{"compound": "CrU2S6", "space_group": "P21/c", "method": "r2SCAN", "states at the Fermi level [per eV per atom]": 0.39}
{"compound": "trigonal Hf-Ni-Pd-Al compound Hf₂Ni₃PdAl₂", "space_group": "P3m1", "method": "r2SCAN", "remark": "metallic, and in good metals electrons carry most of the heat", "bulk over shear modulus": 2.49, "longitudinal sound speed [km/s]": 5.16, "transverse sound speed [km/s]": 2.64, "mean sound speed [km/s]": 2.95, "Debye temperature [K]": 357, "minimum lattice thermal conductivity [W/(m K)]": 0.96}